Simulation summary

Within r2SCAN+rVV10 shifted to the HSE06 gap, C10H14N4O4S [Fdd2] is found to have a long-wavelength refractive index of 1.72, a high-frequency dielectric constant ε_∞ of 2.94, an index of refraction n for 589 nm light of 1.76, a birefringence in the long-wavelength limit of 0.115, a birefringence (λ = 589 nm) of 0.133 and an Abbe number of 21. Zr4InC2 (zirconium indium carbide) [R-3m, #166] was studied in DFT-r2SCAN, where its reflectance at 450 nm equals 44 %, its reflectance at 550 nm equals 45 %, its reflectance at 633 nm equals 51 % and its reflectance at 650 nm equals 52 %. Zr2CBi [P6_3/mmc, #194] was studied in DFT-r2SCAN, where its DOS at E_F equals 0.45 per eV per atom. Within DFT-r2SCAN, the Hf-Zn-In compound Hf4Zn2In5 [P2/m, #10] is found to have a zz component of the Zn electric-field-gradient tensor in its principal axis system of -1.37 ×10²¹ V/m², a zinc electric field gradient (EFG) asymmetry parameter of 0.85, a magnitude of e²qQ/h at the Zn site of 4.04 MHz and a highest zero-field quadrupole resonance frequency of the Zn nuclei of 1.10 MHz. Within DFT-r2SCAN, Y3Si2 (yttrium silicide) [Immm, #71] is found to have a DOS at E_F of 0.61 per eV per atom. VSi2 (vanadium disilicide) [I4/mmm, #139] was studied in DFT-r2SCAN, where its elastic constant C11 equals 257 GPa, its elastic constant C12 equals 181 GPa, its elastic constant C13 equals 92.6 GPa, its elastic constant C33 equals 444 GPa, its elastic constant C44 equals 220 GPa and its elastic constant C66 equals 201 GPa. Sr2CeNpS6 [P21/c] was studied in r2SCAN+rVV10, where its magnetization equals 0.13 T. Within r2SCAN+U, K3ZnFe2F9 (potassium zinc iron fluoride) [C2, #5] is found to have a calculated energy band gap of 3.1 eV. BaAl2Si2 (barium aluminum silicide) [Pnma, #62] was studied in DFT-r2SCAN, where its mean Ba Bader volume equals 26.6 Å³, its mean Al Bader volume equals 9.7 Å³ and its mean Si Bader volume equals 35.6 Å³. Within DFT-r2SCAN, ZrNiIn [Pmma] is found to have a bare intraband plasma frequency ħω_p of 2.63 eV, a smallest principal Drude plasma energy ħω_p of 1.10 eV, a lowest volume plasmon energy E_p of 14.50 eV, a solar-weighted absorptance of an optically thick sample of 45 %, a visible transmittance T_vis at a film thickness of 10 nm of 18 % and a hyperbolic spectral bandwidth Δ(ħω) of 0.16 eV. Within r2SCAN+U, EuCrF5 (europium chromium fluoride) [P2_1/c, #14] is found to have a resistivity × MFP, worst axis of 250 ×10⁻¹⁶ Ω m² and a degree of transport spin polarisation of 100 %. Within r2SCAN+rVV10, NaOH·H2O [Pbca, #61] is found to have a zz component of the Na electric-field-gradient tensor in its principal axis system of 0.91 ×10²¹ V/m², a sodium electric field gradient (EFG) asymmetry parameter of 0.54, a magnitude of e²qQ/h at the Na site of 2.28 MHz and a highest zero-field quadrupole resonance frequency of the Na nuclei of 1.19 MHz.